## Sn2Cd2SeSTe2 [Pm]
rev-vdW-DF2 results
density of states N(E) averaged over approximately EF ± 0.4 eV: 0.204 states/eV per atom

## Ta5Cu [P4/mmm]
DFT (LDA) results
density of states N(E) averaged over approximately EF ± 0.4 eV: 1.028 states/eV per atom

## Nb5V5Cr2 [Pmmm], (1,1) superlattice
optPBE-vdW results
density of states N(E) averaged over approximately EF ± 0.4 eV: 1.312 states/eV per atom

## ZrV2C [Cmcm]
AM05 results
density of states N(E) averaged over approximately EF ± 0.4 eV: 0.824 states/eV per atom

## Co4CuAg [P4/nmm], (2,2) superlattice
DFT-r2SCAN results
density of states N(E) averaged over approximately EF ± 0.4 eV: 0.713 states/eV per atom
spin polarisation near the Fermi level: -64.63 %
maximum site-projected spin moment: 1.890 Bohr magnetons

## CoCu2 [Cmcm]
optB88-vdW results
density of states N(E) averaged over approximately EF ± 0.4 eV: 0.973 states/eV per atom
spin polarisation near the Fermi level: -63.48 %
maximum site-projected spin moment: 1.393 Bohr magnetons

## FeCoGaGe [P4/nmm], 1 + 1 superlattice
BEEF-vdW results
density of states N(E) averaged over approximately EF ± 0.4 eV: 0.568 states/eV per atom

## Ag2Ga [Cmcm]
DFT-HSE06 results
density of states N(E) averaged over approximately EF ± 0.4 eV: 0.244 states/eV per atom

## VCoIrSi3 [R3m], (2,2) superlattice
DFT-r2SCAN results
density of states N(E) averaged over approximately EF ± 0.4 eV: 0.388 states/eV per atom

## ScAlTe2 [P-6m2], 2 + 2 superlattice
DFT (LDA) results
density of states N(E) averaged over approximately EF ± 0.4 eV: 0.488 states/eV per atom

## Cr2Rh [Fd-3m]
TM results
density of states N(E) averaged over approximately EF ± 0.4 eV: 0.874 states/eV per atom

## Sr2In2Sn3 [C2/m]
DFT-r2SCAN results
density of states N(E) averaged over approximately EF ± 0.4 eV: 0.365 states/eV per atom

## W2Pt2AlCu [P4mm], (1,1) superlattice
DFT (LDA) results
density of states N(E) averaged over approximately EF ± 0.4 eV: 0.577 states/eV per atom

## Ir3NiAu [P2/c], 2 + 2 superlattice
DFT-r2SCAN results
density of states N(E) averaged over approximately EF ± 0.4 eV: 0.988 states/eV per atom
spin polarisation near the Fermi level: -12.88 %
maximum site-projected spin moment: 0.833 Bohr magnetons

## LaAuIn3 [I4mm]
DFT (LDA) results
density of states N(E) averaged over approximately EF ± 0.4 eV: 0.352 states/eV per atom

## Sc6HfZr [Pm], 1 + 1 superlattice
DFT (LDA) results
remark: doubtful: the average over energy may be far from the value at the Fermi level itself, and can even change the other way
density of states N(E) averaged over approximately EF ± 0.4 eV: 1.554 states/eV per atom

## SrGa3Al [I4mm]
vdW-DF results
density of states N(E) averaged over approximately EF ± 0.4 eV: 0.245 states/eV per atom

## YLuTa2N4 [P-3m1], 3 + 3 superlattice
AM05 results
density of states N(E) averaged over approximately EF ± 0.4 eV: 0.042 states/eV per atom

## NbNi3 [P63/mmc]
DFT-r2SCAN results
density of states N(E) averaged over approximately EF ± 0.4 eV: 0.561 states/eV per atom

## iron dinitride (FeN2) [Pnnm]
DFT-PBEsol results
density of states N(E) averaged over approximately EF ± 0.4 eV: 0.897 states/eV per atom

## InSn [P-6m2], (3,3) superlattice
DFT-HSE06 results
density of states N(E) averaged over approximately EF ± 0.4 eV: 0.482 states/eV per atom

## ZrTa2NiSi4 [Pm]
DFT-r2SCAN results
density of states N(E) averaged over approximately EF ± 0.4 eV: 0.335 states/eV per atom

## YTaN2 [P63/mmc]
DFT-HSE06 results
density of states N(E) averaged over approximately EF ± 0.4 eV: 0.022 states/eV per atom

## silver indium diselenide (AgInSe2) [R-3m]
mTASK results
remark: doubtful: the average over energy may be far from the value at the Fermi level itself, and can even change the other way
density of states N(E) averaged over approximately EF ± 0.4 eV: 0.246 states/eV per atom